Simulation summary

DFT-r2SCAN predicts that CsCl-type GdAl [Pm-3m] has a depth of absorption at 30.4 nm by TDDFT of 24.3 nm, a depth of absorption at 58.4 nm by TDDFT of 37.1 nm, a reflectance at 30.4 nm by TDDFT of 0.77 % and a reflectance at 58.4 nm by TDDFT of 0.40 %.

DFT-r2SCAN predicts that Ti3Au4 [I4/mmm] has a depth of absorption at 30.4 nm by TDDFT of 6.6 nm, a depth of absorption at 58.4 nm by TDDFT of 7.8 nm, a reflectance at 30.4 nm by TDDFT of 3.4 % and a reflectance at 58.4 nm by TDDFT of 9.3 %.

DFT-r2SCAN predicts that Na2US3 [C2/m] has a depth of absorption at 30.4 nm by TDDFT of 38.5 nm, a depth of absorption at 58.4 nm by TDDFT of 24.4 nm, a reflectance at 30.4 nm by TDDFT of 0.29 % and a reflectance at 58.4 nm by TDDFT of 2.4 %.

DFT-r2SCAN gives UNiIr2 [P4/mmm] a depth of absorption at 30.4 nm by TDDFT of 11.9 nm, a depth of absorption at 58.4 nm by TDDFT of 5.4 nm, a reflectance at 30.4 nm by TDDFT of 3.28 % and a reflectance at 58.4 nm by TDDFT of 17.1 %.

DFT-r2SCAN gives Heusler Ru2MnGa a depth of absorption at 30.4 nm by TDDFT of 17.7 nm, a depth of absorption at 58.4 nm by TDDFT of 7.0 nm, a reflectance at 30.4 nm by TDDFT of 0.85 % and a reflectance at 58.4 nm by TDDFT of 15.3 %.

DFT-r2SCAN gives K3NaRu2O8 [C2/c] a depth of absorption at 30.4 nm by TDDFT of 21.0 nm, a depth of absorption at 58.4 nm by TDDFT of 12.0 nm, a reflectance at 30.4 nm by TDDFT of 0.87 % and a reflectance at 58.4 nm by TDDFT of 3.54 %.

DFT-r2SCAN predicts that GdRuPO [P4/nmm] has a depth of absorption at 30.4 nm by TDDFT of 15.8 nm, a depth of absorption at 58.4 nm by TDDFT of 11.4 nm, a reflectance at 30.4 nm by TDDFT of 1.62 % and a reflectance at 58.4 nm by TDDFT of 6.41 %.

DFT-r2SCAN gives SrLaZnRuO6 [Pc] a depth of absorption at 30.4 nm by TDDFT of 15.6 nm, a depth of absorption at 58.4 nm by TDDFT of 7.8 nm, a reflectance at 30.4 nm by TDDFT of 1.88 % and a reflectance at 58.4 nm by TDDFT of 7.63 %.

DFT-r2SCAN predicts that Sc2OsAl [P4/mmm] has a depth of absorption at 30.4 nm by TDDFT of 9.1 nm, a depth of absorption at 58.4 nm by TDDFT of 20.8 nm, a reflectance at 30.4 nm by TDDFT of 2.62 % and a reflectance at 58.4 nm by TDDFT of 4.2 %.

DFT-r2SCAN predicts that Ba4Ir3O10 [P21/c] has a depth of absorption at 30.4 nm by TDDFT of 18.3 nm, a depth of absorption at 58.4 nm by TDDFT of 5.5 nm, a reflectance at 30.4 nm by TDDFT of 1.58 % and a reflectance at 58.4 nm by TDDFT of 13.5 %.

DFT-r2SCAN predicts that Na3AlP2 [Ibam] has a depth of absorption at 30.4 nm by TDDFT of 79.8 nm, a depth of absorption at 58.4 nm by TDDFT of 81.8 nm, a reflectance at 30.4 nm by TDDFT of 0.04 % and a reflectance at 58.4 nm by TDDFT of 1.2 %.

DFT-r2SCAN predicts that NbMoAl6 [P4/mmm] has a depth of absorption at 30.4 nm by TDDFT of 22.4 nm, a depth of absorption at 58.4 nm by TDDFT of 58.1 nm, a reflectance at 30.4 nm by TDDFT of 0.39 % and a reflectance at 58.4 nm by TDDFT of 6.9 %.